| Compound | System | Method | Remark | E$_{B}$(Mo 3d5/2) (E$_{F}$ = 0, calibrated to one experimental line) [eV] | Mo 3d5/2 core-level shift with respect to the substrate line [eV] | Initial-state contribution to the Mo 3d5/2 core-level shift relative to the substrate peak [eV] | Mo 3d5/2 XPS shift due to final-state effects, measured from the substrate's own peak [eV] |
|---|---|---|---|---|---|---|---|
| bare Mo(110) | surface Mo atom (bonded to 10 Mo, and to 2 C of the adsorbate; level with the adsorbate-free surface's top heavy atom) beside intact adsorbed hexafluorobutadiene, coverage 0.89 per nm² | r2SCAN ΔSCF on r2SCAN+rVV10 geometries | its lab check passed, but had no case like this; at best metastable, as a reacted form is lower | 227.56 | -0.33 | -0.33 | 0.00 |